First-principles data

Within optPBE-vdW, HfTiPt₃ (Cmcm, #63) (remark: doubtful: it includes the strain energy of another functional's geometry) is found to have an energy of mixing from Hf2Pt3 and Ti2Pt3 in the I4/mmm structure of 7.766 meV/atom.
ordered Hf₀.₅Ti₁.₅Pt₃ (Amm2, #38) was studied in LDA (remark: doubtful: it includes the strain energy of another functional's geometry), where its energy of mixing from Hf2Pt3 and Ti2Pt3 in the I4/mmm structure equals 6.966 meV/atom.